Simulation summary

DFT (PBEsol) gives S substituting for Sb (site 1 of 2) in In3PSb2 (P3m1) (1 in 8) a substitutional energy of -0.43 eV.
DFT (PBE) predicts that B substituting for C in α-cristobalite-like carbon dioxide (P4$_{1}$2$_{1}$2) (dopant: B, 12.5%) (remark: doubtful: the moment doesn't fit the electron count, so bands are partly filled on this k-mesh) has a total spin moment per cell of 0.660 Bohr magnetons and a highest spin moment of any atom of 0.055 Bohr magnetons.
DFT (r2SCAN) predicts that Ni3In2Sb2 (C2/m) (remark: doubtful: it includes the strain energy of another functional's geometry) has a formation enthalpy of -0.20 eV per atom.
DFT (PBEsol) gives Al$_{3}$InB$_{2}$N$_{6}$ (P1) a volume per atom of 9.3 Å³ per atom.